Calculated properties

| Crystal | System | Functional | Remark | Result |
|---|---|---|---|---|
| the aqueous cleavage of the Hf-O bond of Hf(OH)3-OHf(OH)3 (a cluster model of HfO2) by HF | 1 further explicit water, etchant at 1 mol/L, a path on which the metal first binds the new group | ωB97M-V/SMD//B3LYP-D4 | this method missed its lab check; the change with temperature is unreliable; the metal has fewer neighbors than in many solids, so may react far more easily than its film; the metal may hold too few waters; ωB97M-V's barriers on metals are below measured ones; forms with a further bridge, which can be much lower, were left out | activation free energy at 80 °C (largest rise from the reactants or any earlier minimum) 69.3 kJ/mol; log10 of the reaction rate per bond in 1/s from the Eyring equation at 80 °C with 1 M etchant 2.6 |
| one zinc atom incorporated on the zirconium sublattice of ZrSi₂ at 1.1 Å below the silicon-terminated (021) face | c shortest, b longest axis, Zn relaxes away from the substitutional position | RPBE on rescaled rev-vdW-DF2 geometries | the same calculation in rev-vdW-DF2 missed its lab check on pure metals | substitution energy E_sub (Zn on the Zr site, elemental solid reference states) 2.75 eV; energy change on moving the impurity to this site from an equivalent site 4.6 Å below the surface -1.13 eV |
| gaseous Ru(dmpd) | name: (2,4-dimethylpentadienyl)ruthenium | binary-encounter-Bethe (BEB) theory on G0W0 levels//ωB97X-D3(BJ) | not checked against measurements | peak value of the total electron ionisation cross-section Q_ion 28.4 Å²; electron energy at which the ionization cross section peaks 68 eV |
| amorphous Ga-Zn mixed oxide with a molar Ga-to-Zn ratio of 2:1 | Zn atom (bonded to 4 O; to 5 O without the defect; 2.37 Å from the defect) at an O vacancy (charge +2; the missing O was bonded to 2 Ga and 2 Zn; nearest metals Ga at 2.2 Å, Zn at 2.4 Å, Ga at 2.4 Å, Zn at 2.7 Å and Zn at 2.8 Å) | r2SCAN | not checked against measurements; a learned potential made the glass; without the cell's charged background, about 0.2 eV higher per unit of positive charge; with the core hole its sign may differ | Zn 1s binding energy shift without final-state effects, relative to the Zn average in the defect-free film 0.20 eV; Zn 1s BE shift (initial state only, same atom, defective minus pristine) 0.43 eV |
| surface reaction CH₂NH₂_ads → CH₂_ads + NH₂_ads on NiAl(100), Al termination | - | harmonic transition-state theory on r²SCAN+rVV10//rev-vdW-DF2 | the same calculation in rev-vdW-DF2 missed its lab check on barriers | log₁₀ of the forward rate constant kf (s⁻¹) at 200 °C 0.2; log₁₀ of the forward rate constant kf (s⁻¹) at 300 °C 2.6; log₁₀ of the forward rate constant kf (s⁻¹) at 400 °C 4.4; log₁₀(k_−1/s⁻¹), reverse step, per site with θ = 1 for each reacting adsorbate, T = 300 °C -9.2 |
| MoF₆ adsorption on GaN(0001) covered by OH on 0.75 and H₂O on 0.25 of the top Ga atoms | coverage 0.95 per nm², reacted: MoOF6 (with O from the surface, on Ga) | rev-vdW-DF2//r²SCAN+rVV10 | not checked against measurements; the slab has an unscreened polarization field; the surface is metastable, as it has a lower form; other products may be lower | reactive adsorption energy from the gas (negative if exothermic) -1.71 eV |
| reaction Ta(NH3)Cp(CO)3* → Ta(NH3)Cp(CO)2* + CO* on N-terminated ε-TaN(10-11) | - | optB88-vdW//rev-vdW-DF2 | this method puts whole depositions too far uphill; a bond is so stretched that an adsorbate may be little more than its pieces; a pose with a barely broken bond is lower | reaction energy relative to isolated adsorbed species, without coadsorbate interactions -1.14 eV |
| wurtzite zinc oxide | complex of In on the Zn site and H in an interstitial position, spin magnetic moments of 1 and 0 μB in charge states +1 and 0, respectively, metastable in charge state +1 | DD-r²SCAN | one charge is never the lowest (negative U); the pair isn't bound at some charges; such values missed their lab check | Eem^vert (e⁻ capture, initial q = +1) 0.46 eV; vertical optical ionization energy, electron to the conduction band, initial charge state 0 2.58 eV; photon energy of vertical emission on hole capture at charge 0, if radiative 0.77 eV; vertical valence-band-to-defect transition energy, initial charge +1 2.89 eV |